Calculated properties

r2SCAN+U predicts that monoclinic Ba8MgMn3O12 (Pm) has a cell volume per atom of 17.6 Å3/atom.
r2SCAN+rVV10 gives monoclinic Ta2SiTe4 (P2_1/c) an E_f of -0.45 eV per atom.
r²SCAN gives cubic Np4Tc7Ge6 (Im-3m) a mass per unit volume of 11.80 g/cm3, a decomposition energy (negative if stable) of -33 meV atom⁻¹, a cohesive energy per atom of 5.43 eV per atom and a DOS at the Fermi level of 0.85 per eV per atom.
r2SCAN+rVV10 gives orthorhombic Sr5NiBi2 (Pbam) a calculated bandgap energy of 0.00 eV.
rev-vdW-DF2 predicts that monoclinic CuMgGaSe3 (Cc) has an E_f of -0.70 eV per atom.
r²SCAN predicts that tetragonal PaPdGa4Sb (P4/mmm) has a calculated bandgap energy of 0.00 eV.
r²SCAN gives tetragonal Lu3Mg2GaHf2O12 (I4_1/acd) a cell volume per atom of 12.2 Å3/atom.
the study of doping limits (r2SCAN+rVV10, against HSE06's band edges) gives Ru(N2)2(CN)2 (Fmm2) a p-type doping limit above the VBM of 0.79 eV and an n-type doping limit below the conduction band minimum of 0.38 eV.
GGA-PBEsol predicts that cubic Pd16Se7 (I-43m) has a calculated bandgap energy of 0.00 eV.
r2SCAN+rVV10 predicts that rhombohedral NaZnSnPS (R3m) has a cell volume per atom of 22.6 Å3/atom.
r²SCAN predicts that tetragonal LaFe2P2 (I4/mmm) has a bulk modulus K of 96 GPa.
r2SCAN+rVV10 gives tetragonal LiAl3P2Te2 (P-4m2) a magnetic moment per atom of 0.00 Bohr magnetons per atom.
band alignment (HSE06, as a correction to r2SCAN+rVV10) gives monoclinic Li3YIn2S6(131) (C2/m) (against: water) (remark: about 1.0 eV less on a face of like energy) an OER driving force of photogenerated holes at pH 7 from HSE06 of 0.74 eV and a lower of the HER and OER driving forces at pH 7 for the most stable facet (HSE06) of 0.74 eV.
r²SCAN gives monoclinic YB3O6 (C2/c) a bulk modulus K of 92 GPa.
r²SCAN predicts that LiAuIn3Pb (Cmcm) has a cell volume per atom of 24.8 Å3/atom.
LDA predicts that BaAg2 (P6/mmm) has an E_f of -0.24 eV per atom.